Simulation summary

- orthorhombic Ba4PHS2 (No. 74): r2SCAN+SOC energy separation of the spin-split valence bands 0.00 meV, k-linear spin-splitting coefficient of the valence band 0.00 eV Å, CB spin splitting 0.00 meV, spin-splitting parameter α of the conduction band 0.00 eV Å
- monoclinic C16H14BrNO4 (No. 4): r2SCAN+SOC energy separation of the spin-split valence bands 5 meV, CB spin splitting 0.00 meV
- hexagonal TlV3O6(SeO3)2 (No. 173): r2SCAN+SOC energy separation of the spin-split valence bands 0.00 meV, CB spin splitting 13 meV, spin-splitting parameter α of the conduction band 0.07 eV Å
- monoclinic C6H12N2S2 (No. 14): r2SCAN+SOC energy separation of the spin-split valence bands 0.00 meV, k-linear spin-splitting coefficient of the valence band 0.00 eV Å, CB spin splitting 0.00 meV, spin-splitting parameter α of the conduction band 0.00 eV Å
- tetragonal barium chromate(VI) (No. 88): r2SCAN+SOC energy separation of the spin-split valence bands 0.00 meV, k-linear spin-splitting coefficient of the valence band 0.00 eV Å, CB spin splitting 0.00 meV, spin-splitting parameter α of the conduction band 0.00 eV Å
- triclinic CdAlBr4 (No. 2): r2SCAN+SOC energy separation of the spin-split valence bands 0.00 meV, k-linear spin-splitting coefficient of the valence band 0.00 eV Å, CB spin splitting 0.00 meV, spin-splitting parameter α of the conduction band 0.00 eV Å
- monoclinic BaBiO(AsO4) (No. 12): r2SCAN+SOC energy separation of the spin-split valence bands 0.00 meV, k-linear spin-splitting coefficient of the valence band 0.00 eV Å, CB spin splitting 0.00 meV, spin-splitting parameter α of the conduction band 0.00 eV Å
- α-quartz germanium(IV) oxide (No. 152): r2SCAN+SOC energy separation of the spin-split valence bands 0.00 meV, CB spin splitting 0.00 meV
- Cs2TlSbBr6 (P21/c): r2SCAN+SOC energy separation of the spin-split valence bands 0.00 meV, k-linear spin-splitting coefficient of the valence band 0.00 eV Å, CB spin splitting 0.00 meV, spin-splitting parameter α of the conduction band 0.00 eV Å
- triclinic C24H12B2N4S4 (No. 2): r2SCAN+SOC energy separation of the spin-split valence bands 0.00 meV, k-linear spin-splitting coefficient of the valence band 0.00 eV Å, CB spin splitting 0.00 meV, spin-splitting parameter α of the conduction band 0.00 eV Å
- monoclinic La2SnBr8 (No. 12): r2SCAN+SOC energy separation of the spin-split valence bands 0.00 meV, k-linear spin-splitting coefficient of the valence band 0.00 eV Å, CB spin splitting 0.00 meV, spin-splitting parameter α of the conduction band 0.00 eV Å
- monoclinic C15H13NO (No. 9): r2SCAN+SOC energy separation of the spin-split valence bands 0.00 meV, CB spin splitting 0.00 meV
- triclinic Na3P3O9·6H2O (No. 2): r2SCAN+SOC energy separation of the spin-split valence bands 0.00 meV, k-linear spin-splitting coefficient of the valence band 0.00 eV Å, CB spin splitting 0.00 meV, spin-splitting parameter α of the conduction band 0.00 eV Å
- hexagonal RbLiCrO4 (No. 173): r2SCAN+SOC energy separation of the spin-split valence bands 11 meV, CB spin splitting 0.00 meV
- orthorhombic Rb5NbO4F2 (No. 38): r2SCAN+SOC energy separation of the spin-split valence bands 1 meV, CB spin splitting 0.00 meV
- orthorhombic CsBaVS4 (No. 62): r2SCAN+SOC energy separation of the spin-split valence bands 0.00 meV, k-linear spin-splitting coefficient of the valence band 0.00 eV Å, CB spin splitting 0.00 meV, spin-splitting parameter α of the conduction band 0.00 eV Å
- hexagonal scandium oxysulphide (No. 194): r2SCAN+SOC energy separation of the spin-split valence bands 0.00 meV, k-linear spin-splitting coefficient of the valence band 0.00 eV Å, CB spin splitting 0.00 meV, spin-splitting parameter α of the conduction band 0.00 eV Å
- orthorhombic Rb2AgCdBr5 (No. 36): r2SCAN+SOC energy separation of the spin-split valence bands 0.00 meV, k-linear spin-splitting coefficient of the valence band 0.11 eV Å, CB spin splitting 0.00 meV
- tetragonal Ba3Zr2Se7 (No. 139): r2SCAN+SOC energy separation of the spin-split valence bands 0.00 meV, k-linear spin-splitting coefficient of the valence band 0.00 eV Å, CB spin splitting 0.00 meV, spin-splitting parameter α of the conduction band 0.00 eV Å
- trigonal KNaSeO3 (No. 164): r2SCAN+SOC energy separation of the spin-split valence bands 0.00 meV, k-linear spin-splitting coefficient of the valence band 0.00 eV Å, CB spin splitting 0.00 meV, spin-splitting parameter α of the conduction band 0.00 eV Å
- monoclinic CsPHSe3 (No. 12): r2SCAN+SOC energy separation of the spin-split valence bands 0.00 meV, k-linear spin-splitting coefficient of the valence band 0.00 eV Å, CB spin splitting 0.00 meV, spin-splitting parameter α of the conduction band 0.00 eV Å
- CsTaMoO6 (Imma): r2SCAN+SOC energy separation of the spin-split valence bands 0.00 meV, k-linear spin-splitting coefficient of the valence band 0.00 eV Å, CB spin splitting 0.00 meV, spin-splitting parameter α of the conduction band 0.00 eV Å
- orthorhombic CdPd2(PO4)2 (No. 70): r2SCAN+SOC energy separation of the spin-split valence bands 0.00 meV, k-linear spin-splitting coefficient of the valence band 0.00 eV Å, CB spin splitting 0.00 meV, spin-splitting parameter α of the conduction band 0.00 eV Å
- orthorhombic Rb4K3O2I3 (No. 71): r2SCAN+SOC energy separation of the spin-split valence bands 0.00 meV, k-linear spin-splitting coefficient of the valence band 0.00 eV Å, CB spin splitting 0.00 meV, spin-splitting parameter α of the conduction band 0.00 eV Å
- monoclinic Ge2ON2 (No. 9): r2SCAN+SOC energy separation of the spin-split valence bands 0.00 meV, CB spin splitting 0.00 meV
- triclinic C16H17ClN4OS (No. 2): r2SCAN+SOC energy separation of the spin-split valence bands 0.00 meV, k-linear spin-splitting coefficient of the valence band 0.00 eV Å, CB spin splitting 0.00 meV, spin-splitting parameter α of the conduction band 0.00 eV Å
- rhombohedral BaGe(SO4)2 (No. 166): r2SCAN+SOC energy separation of the spin-split valence bands 0.00 meV, k-linear spin-splitting coefficient of the valence band 0.00 eV Å, CB spin splitting 0.00 meV, spin-splitting parameter α of the conduction band 0.00 eV Å
- Sr2CaAlO4F (Fmmm): r2SCAN+SOC energy separation of the spin-split valence bands 0.00 meV, k-linear spin-splitting coefficient of the valence band 0.00 eV Å, CB spin splitting 0.00 meV, spin-splitting parameter α of the conduction band 0.00 eV Å
- monoclinic PaTaO5 (No. 15): r2SCAN+SOC energy separation of the spin-split valence bands 0.00 meV, k-linear spin-splitting coefficient of the valence band 0.00 eV Å, CB spin splitting 0.00 meV, spin-splitting parameter α of the conduction band 0.00 eV Å
- orthorhombic La2AgAlSe5 (No. 36): r2SCAN+SOC energy separation of the spin-split valence bands 26 meV, CB spin splitting 0.00 meV
- trigonal In3OCl7 (No. 156): r2SCAN+SOC energy separation of the spin-split valence bands 2 meV, CB spin splitting 0.00 meV
- Lu4Zr3O12 (P-1): r2SCAN+SOC energy separation of the spin-split valence bands 0.00 meV, k-linear spin-splitting coefficient of the valence band 0.00 eV Å, CB spin splitting 0.00 meV, spin-splitting parameter α of the conduction band 0.00 eV Å